First-principles data

- Ge2I3Br in C2/m: r2SCAN+rVV10 mean Bader effective charge Q$_B$ of Ge 0.81 e, mean Bader effective charge Q$_B$ of I -0.37 e, mean Bader effective charge Q$_B$ of Br -0.51 e
- La$_7$AsS$_5$ in Cmcm, orthorhombic: r2SCAN+rVV10 mean Bader effective charge Q$_B$ of La 1.39 e, mean Bader effective charge Q$_B$ of As -1.89 e, mean Bader effective charge Q$_B$ of S -1.57 e
- ScNiB2 in Pnma: r²SCAN mean Bader effective charge Q$_B$ of Sc 1.65 e, mean Bader effective charge Q$_B$ of Ni -0.32 e, mean Bader effective charge Q$_B$ of B -0.67 e
- RbPH in P1: r2SCAN+rVV10 mean Bader effective charge Q$_B$ of Rb 0.80 e, mean Bader effective charge Q$_B$ of P -0.22 e, mean Bader effective charge Q$_B$ of H -0.58 e
- Zr2Cu3Zn9 in Cmcm: r²SCAN mean Bader effective charge Q$_B$ of Zr 1.49 e, mean Bader effective charge Q$_B$ of Cu -0.46 e, mean Bader effective charge Q$_B$ of Zn -0.18 e
- NaTbS$_2$ in R$\bar{3}$m, rhombohedral: r²SCAN mean Bader effective charge Q$_B$ of Na 0.87 e, mean Bader effective charge Q$_B$ of Tb 1.96 e, mean Bader effective charge Q$_B$ of S -1.41 e
- CaMn$_2$Al$_{10}$ in Cmcm, orthorhombic: r²SCAN mean Bader effective charge Q$_B$ of Ca 1.31 e, mean Bader effective charge Q$_B$ of Mn -1.71 e, mean Bader effective charge Q$_B$ of Al 0.21 e
- Sr2MgAg2 in C2/m: r²SCAN mean Bader effective charge Q$_B$ of Sr 1.27 e, mean Bader effective charge Q$_B$ of Mg 1.05 e, mean Bader effective charge Q$_B$ of Ag -1.79 e
- Na$_4$Fe$_2$O$_5$ in P2$_1$/c, monoclinic: r2SCAN+U mean Bader effective charge Q$_B$ of Na 0.87 e, mean Bader effective charge Q$_B$ of Fe 1.72 e, mean Bader effective charge Q$_B$ of O -1.38 e
- MoCrRuPt in Pmmm, orthorhombic: r²SCAN mean Bader effective charge Q$_B$ of Mo 0.72 e, mean Bader effective charge Q$_B$ of Cr 0.86 e, mean Bader effective charge Q$_B$ of Ru -0.39 e, mean Bader effective charge Q$_B$ of Pt -1.18 e
- ZnAl$_2$S$_4$ in Pm, monoclinic: r²SCAN mean Bader effective charge Q$_B$ of Zn 0.96 e, mean Bader effective charge Q$_B$ of Al 2.34 e, mean Bader effective charge Q$_B$ of S -1.41 e
- La4SiAs2Se in P2/m: r2SCAN+rVV10 mean Bader effective charge Q$_B$ of La 1.62 e, mean Bader effective charge Q$_B$ of Si -1.75 e, mean Bader effective charge Q$_B$ of As -1.68 e, mean Bader effective charge Q$_B$ of Se -1.38 e
- Sr8Bi5Se in I-4: r2SCAN+rVV10 mean Bader effective charge Q$_B$ of Sr 1.37 e, mean Bader effective charge Q$_B$ of Bi -1.88 e, mean Bader effective charge Q$_B$ of Se -1.57 e
- KSr$_2$NbO$_5$ in Immm, orthorhombic: r²SCAN mean Bader effective charge Q$_B$ of K 0.85 e, mean Bader effective charge Q$_B$ of Sr 1.58 e, mean Bader effective charge Q$_B$ of Nb 2.83 e, mean Bader effective charge Q$_B$ of O -1.37 e
- MgNb2O6 in P21/c: r²SCAN mean Bader effective charge Q$_B$ of Mg 1.76 e, mean Bader effective charge Q$_B$ of Nb 2.87 e, mean Bader effective charge Q$_B$ of O -1.25 e
- monoclinic Tl2CeCu2Se4 in C2/m: r2SCAN+rVV10 mean Bader effective charge Q$_B$ of Tl 0.57 e, mean Bader effective charge Q$_B$ of Ce 1.79 e, mean Bader effective charge Q$_B$ of Cu 0.37 e, mean Bader effective charge Q$_B$ of Se -0.92 e
- C12H15O2S4Sb in P-1: r2SCAN+rVV10 mean Bader effective charge Q$_B$ of Sb 1.27 e, mean Bader effective charge Q$_B$ of H 0.05 e, mean Bader effective charge Q$_B$ of C 0.04 e, mean Bader effective charge Q$_B$ of O -1.13 e, mean Bader effective charge Q$_B$ of S -0.04 e
- Sc$_5$SnTe$_5$ in C2/m, monoclinic: r2SCAN+rVV10 mean Bader effective charge Q$_B$ of Sc 1.60 e, mean Bader effective charge Q$_B$ of Sn -1.73 e, mean Bader effective charge Q$_B$ of Te -1.25 e
- Ti$_5$O$_9$ in P1, triclinic: r2SCAN+U mean Bader effective charge Q$_B$ of Ti 2.27 e, mean Bader effective charge Q$_B$ of O -1.26 e
- Rb$_2$FeGeF$_6$ in Immm, orthorhombic: r2SCAN+U mean Bader effective charge Q$_B$ of Rb 0.91 e, mean Bader effective charge Q$_B$ of Fe 1.59 e, mean Bader effective charge Q$_B$ of Ge 1.55 e, mean Bader effective charge Q$_B$ of F -0.82 e
- LaMg$_2$Ru in Cmcm, orthorhombic: r²SCAN mean Bader effective charge Q$_B$ of La 1.03 e, mean Bader effective charge Q$_B$ of Mg 1.08 e, mean Bader effective charge Q$_B$ of Ru -3.20 e
- ScAuZn in Immm: r²SCAN mean Bader effective charge Q$_B$ of Sc 1.61 e, mean Bader effective charge Q$_B$ of Au -1.40 e, mean Bader effective charge Q$_B$ of Zn -0.21 e
- Sc$_3$TaN$_4$ in Cmmm, orthorhombic: r²SCAN mean Bader effective charge Q$_B$ of Sc 1.79 e, mean Bader effective charge Q$_B$ of Ta 2.21 e, mean Bader effective charge Q$_B$ of N -1.90 e
- TiTa3Al2C2 in P3m1: r²SCAN mean Bader effective charge Q$_B$ of Ti 1.43 e, mean Bader effective charge Q$_B$ of Ta 1.04 e, mean Bader effective charge Q$_B$ of Al -0.28 e, mean Bader effective charge Q$_B$ of C -1.99 e
- KUCl4 in C2/c: r2SCAN+U mean Bader effective charge Q$_B$ of K 0.88 e, mean Bader effective charge Q$_B$ of U 2.06 e, mean Bader effective charge Q$_B$ of Cl -0.73 e
- LaAg4Ga2 in Cmmm: r²SCAN mean Bader effective charge Q$_B$ of La 1.56 e, mean Bader effective charge Q$_B$ of Ag -0.29 e, mean Bader effective charge Q$_B$ of Ga -0.21 e
- Mn$_2$Pd$_2$Au$_3$ in C2/m, monoclinic: r²SCAN mean Bader effective charge Q$_B$ of Mn 1.01 e, mean Bader effective charge Q$_B$ of Pd -0.27 e, mean Bader effective charge Q$_B$ of Au -0.49 e
- L10 MnPd in P4/mmm, tetragonal: r²SCAN mean Bader effective charge Q$_B$ of Mn 0.77 e, mean Bader effective charge Q$_B$ of Pd -0.77 e
- Hf$_3$Zr$_2$Si$_4$ in P2$_1$/c, monoclinic: r²SCAN mean Bader effective charge Q$_B$ of Hf 1.24 e, mean Bader effective charge Q$_B$ of Zr 1.40 e, mean Bader effective charge Q$_B$ of Si -1.63 e
- Mn$_2$PtAuSb$_2$ in R3m, rhombohedral: r²SCAN mean Bader effective charge Q$_B$ of Mn 0.98 e, mean Bader effective charge Q$_B$ of Pt -1.33 e, mean Bader effective charge Q$_B$ of Au -1.09 e, mean Bader effective charge Q$_B$ of Sb 0.23 e
- CsSr$_4$(BO$_3$)$_3$ in Ama2, orthorhombic: r²SCAN mean Bader effective charge Q$_B$ of Cs 0.82 e, mean Bader effective charge Q$_B$ of Sr 1.63 e, mean Bader effective charge Q$_B$ of B 2.38 e, mean Bader effective charge Q$_B$ of O -1.61 e
- Nb3Mo2Au in P4/mmm: r²SCAN mean Bader effective charge Q$_B$ of Nb 0.78 e, mean Bader effective charge Q$_B$ of Mo -0.54 e, mean Bader effective charge Q$_B$ of Au -1.26 e